DFT results

a mean-field microkinetic model on rev-vdW-DF2 (worse than guessing on published processes) run on thermal ALD of NiSi on Ni/Si-terminated NiSi(111) from NiCl2, then SiH4, doses: 10 Pa for 2 s then 100 Pa for 10 s, with 5 s purges (remark: this model missed its lab check; growth from the precursor alone may be false; some by-products' volatility is assumed; by-products leave only because the model's crowding weakens their binding; unlimited, CVD-like growth from an endless supply of gas, off the film's composition; the amount may depend on the film's assumed reach) finished: net Ni growth per cycle at 400 °C = 48 atoms/nm², net Si growth per cycle at 400 °C = 96 atoms/nm²
a mean-field microkinetic model on r²SCAN+rVV10//rev-vdW-DF2 (worse than guessing on published processes) run on thermal ALD cycle Ni(CH2CHCH2)2 → purge → Si2Cl6 → purge → H2 → purge for NiSi2 on the Si-terminated (111) surface of NiSi2, doses: 10 Pa for 2 s then 100 Pa for 10 s then 100 Pa for 10 s, with 5 s purges (remark: this model missed its lab check; growth from the precursor alone may be false; the model has no sink for the precursor's carbon, so any that stays limits growth; saturation is unsure, as dense layers rebuild the surface; no growth of NiSi2, with solid C favoured; that may be false, as this functional puts deposition too far uphill) finished: net Ni growth per cycle at 100 °C = 0.00 atoms/nm², net Si growth per cycle at 100 °C = 0.00 atoms/nm²
a mean-field microkinetic model on RPBE//rev-vdW-DF2 (worse than guessing on published processes) run on thermal ALD of Ni2Si on Ni-terminated δ-Ni2Si(100) (axes b < a < c) from Ni(PF3)4, then Si3H8, doses: 10 Pa for 2 s then 100 Pa for 10 s, with 5 s purges (remark: this model missed its lab check; growth from the precursor alone may be false; saturation is unsure, as dense layers rebuild the surface; no growth of Ni2Si; that may be false, as this functional puts deposition too far uphill) finished: net Ni growth per cycle at 100 °C = 0.00 atoms/nm², net Si growth per cycle at 100 °C = 0.00 atoms/nm², net Ni growth per cycle at 200 °C = 0.00 atoms/nm², net Si growth per cycle at 200 °C = 0.00 atoms/nm², net Ni growth per cycle at 300 °C = 0.00 atoms/nm², net Si growth per cycle at 300 °C = 0.00 atoms/nm²